Calculations on the etch step (*Si)GeBr3 + H2O(g) → *SiH + GeBr3(OH)(g) (H2O breaking the last Ge-Si back bond) on Si(111) with a monolayer of H (one on each outermost Si atom) (1.15 nm² supercell) with HSE06-D3(BJ)//r2SCAN+rVV10 (remark: its k-points omit Γ, so the gap may be too wide) yield an E_LUMO of the reacted slab (E_vac = 0, any gas product removed) of -3.42 eV.
With CCSD(T)//ωB97X-D3(BJ), we obtain for the gas-phase DEA reaction SiH2Cl + e⁻ → SiH2⁻ + Cl (remark: not checked against measurements) a thermodynamic threshold (T = 0 K) of 2.56 eV.
With r2SCAN+rVV10, we obtain for an O atom (in ClMoO2; bonded to Mo, and to Zr of the surface) of the adsorbed product of the step O-H* + MoO2Cl2 → O-MoO2Cl* + HCl on (001)-oriented monoclinic ZrO2 after surface hydroxylation (7.5 × 10¹⁴ OH/cm² in bridging sites) (surface coverage 0.93 nm⁻²) (remark: the product may have lower forms) a bond length d(O-Mo) of 1.75 Å, an O(adsorbate)-Zr(surface) bond distance of 2.32 Å and a height above the topmost non-hydrogen atom of the adsorbate-free surface of 0.9 Å.
Calculations on the reaction SiHN(C(CH3)(NCH3))(CH3)* → Me-amd* + SiH* on Ni/Si-terminated NiSi(111) (Me-amd: N,N'-dimethylacetamidinate) with harmonic transition-state theory on optB88-vdW//rev-vdW-DF2 (remark: the same calculation in rev-vdW-DF2 missed its lab check on barriers; the surface itself rearranges; the saddle has no imaginary mode on a rigid slab) yield a log10 of the forward rate constant in s⁻¹ at 200 °C of 10.8, a log10 of the forward rate constant in s⁻¹ at 300 °C of 11.4 and a log10 of the forward rate constant in s⁻¹ at 400 °C of 11.8.
With HSE06 on r2SCAN geometries, we obtain for an O atom (bonded to 3 Ga; 3.19 Å from the defect) at an O vacancy holding two H (charge +2; as one H on metal and a hydroxyl; the missing O was bonded to 2 Ga and 1 Zn; nearest metals Ga at 1.7 Å, Ga at 2.1 Å, Zn at 2.2 Å, Zn at 3.3 Å and Zn at 3.5 Å) in amorphous ternary oxide containing gallium and zinc in a mole ratio of 1 to 1 (remark: such values missed their lab check; a learned potential made the glass) a ¹⁷O quadrupole coupling constant (C_Q) of 5.58 MHz.
Calculations on an H atom (of a hydroxyl; nearest O at 0.988 and 1.82 Å; its O has In at 2.17 Å (which has 6 O), In at 2.26 Å (5 O), In at 2.46 Å (6 O)) at interstitial H (charge -1; as a hydroxyl; nearest metals Zn at 2.5 Å, In at 2.6 Å, In at 2.6 Å, Zn at 2.9 Å and Ga at 3.0 Å) in amorphous In-Ga-Zn oxide (In:Ga:Zn = 2:2:1) with r2SCAN (remark: such values missed their lab check, which had only other elements; a learned potential made the glass; metals trap two of the electrons, and in HSE06 such forms are almost never as stable as charge +1; includes a lasting rearrangement of the glass) yield an electric quadrupole coupling constant C_Q of the ²H nucleus of 0.229 MHz and a quadrupolar asymmetry of 0.05.
With r2SCAN ΔSCF, we obtain for the complex formed by the hydrogen interstitial and a nitrogen dopant on an arsenic site (H_i–N_As) in zinc-blende GaAs in F-43m (charge +1, atom: As with 4 Ga at 2.38 to 2.49 Å, 3.6 Å from the defect) (remark: such values missed their lab check; one k-point can split like atoms by about 0.3 eV) a binding-energy shift of the As 3d photoemission peak from its position in the defect-free material of 0.40 eV, an initial-state As 3d binding-energy shift with respect to the pristine crystal of 0.41 eV and a final-state term of the As 3d CLS (referenced to the defect-free bulk) of -0.01 eV.
Calculations on a Zn atom (bonded to 4 O at 1.96 to 2.09 Å; 6.6 Å into the amorphous InGaZn4O7 from the interface) in a stack of a-Al2O3 on a-InGaZn4O7 with HSE06 (remark: one small model of the interface) yield an IAO-derived net atomic charge q(Zn) in the ground state of 1.46 e.
Calculations on SiH3SiH2(ads) on F-precovered Mo(110) with an F areal density of 10.7 × 10^14 cm⁻² (1.12 nm² surface supercell) with rev-vdW-DF2 (remark: this method missed its lab check on clean surfaces; the layer rearranges into a higher form than its reference, and a lower one may exist; the layer has a lower arrangement that the search missed) yield a formation energy relative to SiH4(g) and H2(g) of -1.95 eV and a coverage-induced change in adsorption energy from the clean surface (positive if weaker) of 0.30 eV.
Calculations on a short-circuited Cr(001)/PbTiO3(001)/Cr(001) capacitor with a tetragonal P4mm film (17 cation planes thick, ending in TiO2, bcc Cr strained to fit the film, abrupt single-domain model, planes counted from the interface that the polarization points away from) with r2SCAN+rVV10 (remark: not checked against measurements) yield a layer-resolved density of states at EF for cation layer 1 of 0.23 per eV per cation, a layer-resolved density of states at EF for cation layer 2 of 0.0040 per eV per cation, a layer-resolved density of states at EF for cation layer 3 of 0.0053 per eV per cation, a layer-resolved density of states at EF for cation layer 4 of 0.00014 per eV per cation, a layer-resolved density of states at EF for cation layer 5 of 0.0028 per eV per cation and a layer-resolved density of states at EF for cation layer 6 of 0.00019 per eV per cation.
With rev-vdW-DF2, we obtain for the reaction Al(CH3CH(CH2)CH3)3Cl* + Ti(N(CH3)2)2Cl* → Ti(CH3CH(CH2)CH3)(N(CH3)2)2Cl* + Al(CH3CH(CH2)CH3)2Cl* on Al-terminated γ-TiAl(110) (remark: this method puts whole depositions too far uphill) an energy change of the surface reaction, each species adsorbed on its own of -0.04 eV.
Calculations on a substitutional bromine impurity (Br_Ge) in diamond-cubic Ge (in the q = +1 charge state) with PBEsol (remark: rough, as its electronic state depends on the k-points; the host's gap nearly or wholly closes in this functional) yield a Br–Ge stretching force constant for the 4 nearest Ge neighbors of 0.9 eV/Å².
Calculations on a Zn atom (bonded to 4 O; to 5 O without the defect; 2.60 Å from the defect) at an O vacancy holding two H (charge +2; as one H on metal and a hydroxyl; the missing O was bonded to 2 In, 1 Ga and 1 Zn; nearest metals Ga at 1.9 Å, In at 2.2 Å, In at 2.6 Å, Zn at 2.6 Å and Zn at 3.5 Å) in amorphous InGaZnO4 of low density (4.75 g/cm³) with HSE06 on r2SCAN geometries (remark: such values missed their lab check; a learned potential made the glass) yield a ⁶⁷Zn quadrupole coupling constant (C_Q) of -47.0 MHz.
Calculations on a vacancy of Ga next to a vacancy of O in β-Ga2O3 in C2/m (charge 0, spin 1/2, on the Ga site with 4 O at a mean 1.84 Å and the O site with 3 Ga at a mean 1.91 Å, about Cs symmetry, nucleus: Ga with 6 O at 1.91 to 2.14 Å, 1.98 Å from the atom with the most spin, mean of 2 alike) with r2SCAN on HSE06 geometries yield a ⁶⁹Ga nuclear quadrupole coupling eQV_zz/h of 13.5 MHz and a site spin magnetisation (Voronoi-cell integration) of -0.007 electrons.
Calculations on a Pca2_1 HfO2 (011) slab in vacuum (6 cation layers) (polar c axis, bare surfaces) with one-shot HSE06 on r2SCAN+rVV10 orbitals and geometries (remark: not checked against measurements; it may have no barrier to the lower form; only metastable; the k-mesh can miss a band edge) yield a χ (bulk CBM, P⁺ surface) of 0.50 eV and a bulk-based EA of the negatively polarized surface of 1.81 eV.
With r2SCAN, we obtain for an O atom (bonded to 3 In and 1 Zn; 3.65 Å from the defect) at an O vacancy holding one H (charge +1; as H on metal; the missing O was bonded to 1 In, 1 Ga and 1 Zn; nearest metals Ga at 1.7 Å, Zn at 1.9 Å, In at 2.9 Å, Zn at 3.5 Å and Ga at 3.5 Å) in amorphous InGaZnO_x (In/Ga/Zn molar ratio 1/2/1) (remark: not checked against measurements; a learned potential made the glass; includes a lasting rearrangement of the glass; without the cell's charged background, about 0.2 eV higher per unit of positive charge; with the core hole its sign may differ) an initial-state O 1s binding energy relative to the average for oxygen in the defect-free film of 0.38 eV and an initial-state oxygen 1s core-electron binding energy minus that of the same atom without the defect of 0.10 eV.